First-principles data

According to HSE06, Si on the O site in polar orthorhombic HfO₂ (Pca2₁) (Wyckoff 4a site, coordinated by 3 Hf and 1 O, mean neighbour distance 2.21 Å) has a minimum Si–O interatomic distance in charge state +6 of 1.76 angstrom, a silicon displacement from the lattice site in the +6 charge state of 1.74 angstrom, a minimum Si–O interatomic distance in charge state +2 of 1.72 angstrom, a silicon displacement from the lattice site in the +2 charge state of 1.10 angstrom, a minimum Si–O interatomic distance in charge state 0 of 1.81 angstrom and a silicon displacement from the lattice site in the 0 charge state of 0.86 angstrom. According to HSE06, Si on the Zr site in tetragonal ZrO₂ (remark: this charge state isn't settled) has a minimum Si–O interatomic distance in charge state +4 of 1.66 angstrom, a silicon displacement from the lattice site in the +4 charge state of 0.86 angstrom, a minimum Si–O interatomic distance in charge state +3 of 1.66 angstrom, a silicon displacement from the lattice site in the +3 charge state of 0.79 angstrom, a minimum Si–O interatomic distance in charge state 0 of 1.68 angstrom and a silicon displacement from the lattice site in the 0 charge state of 0.00 angstrom. At the DD-RSH-CAM level, Si on O's site in HfZrO4 (P21) (an ordered alloy, on the 2a site with 2 Zr + 1 Hf + 1 O neighbours at a mean 2.21 Å) shows a minimum Si–O interatomic distance in charge state 0 of 1.77 angstrom, a silicon displacement from the lattice site in the 0 charge state of 0.94 angstrom, a minimum Si–Zr interatomic distance in charge state -2 of 2.41 angstrom and a silicon displacement from the lattice site in the -2 charge state of 0.80 angstrom. According to HSE06, Si on the O site in ferroelectric LiTaO₃ has a minimum Si–O interatomic distance in charge state 0 of 1.74 angstrom, a silicon displacement from the lattice site in the 0 charge state of 0.82 angstrom, a minimum Si–Li interatomic distance in charge state -2 of 2.31 angstrom and a silicon displacement from the lattice site in the -2 charge state of 0.99 angstrom. According to DD-RSH-CAM, Si on the Ti site in anatase TiO₂ (remark: this charge state isn't settled) has a minimum Si–O interatomic distance in charge state 0 of 1.77 angstrom and a silicon displacement from the lattice site in the 0 charge state of 0.00 angstrom.